DFT results

a free-standing (011) film of 8 cation layers cut from polar orthorhombic (Pca21) HfO2 (polar axis c, with 3 × (O replaced by NH) on each face per 37 Å² cell) was studied in PBEsol on r²SCAN+rVV10 geometries (remark: not checked against measurements; includes the effect of the field from its faces' net charge; rough, as the bare film leaves this phase), where its ΔE$_{rxn}$ of the bare slab with NH$_3$, evolving H$_2$O, per O exchanged for NH (negative if exothermic) equals 1.173 eV.
Within HSE06 on r²SCAN geometries, a Zn atom (bonded to 4 O; 3.71 Å from the defect) at an O vacancy holding one H (charge +1; as H on metal; the missing O was bonded to 2 In and 2 Zn; nearest metals In at 2.0 Å, Zn at 2.2 Å, Zn at 2.2 Å, In at 2.6 Å and Zn at 3.2 Å) in amorphous InGaZnO4 (remark: such values missed their lab check; a learned potential made the glass) is found to have a ⁶⁷Zn quadrupolar coupling constant C_Q of 35.6 MHz.
The band of the O-H stretch of hydrogen-bonded OH bonded to Si (one mode per cell) at the reacting site after the step O-MoCl4* + H2O → O-MoCl3(OH)* + HCl (earlier: MoCl5 binds at O-H and loses Cl as HCl) on α-cristobalite SiO2(101) with 4.9 single silanols per nm² (1.6 nm² cell) was studied in rev-vdW-DF2 (remark: the product may have lower forms), where its mean bond length ⟨r⟩ of the stretching bonds equals 0.982 Å.
A free-standing 1.1 nm thick (100) film of Mo (space group Im-3m) (7 atomic layers, with 10.1 Cl atoms/nm² adsorbed in an ordered layer on the top face, 300 K, current along [001], by projection on atomic spheres) was studied in r2SCAN (remark: its moments are unsure; the adsorbed atoms are so close that they probably repel and overlap; a lower magnetic state may have been missed), where its ballistic conductance projected onto layer 6 from the top, normalized to the total equals 7.4 % and its ballistic conductance projected onto layer 7 from the top, normalized to the total equals 31.8 %.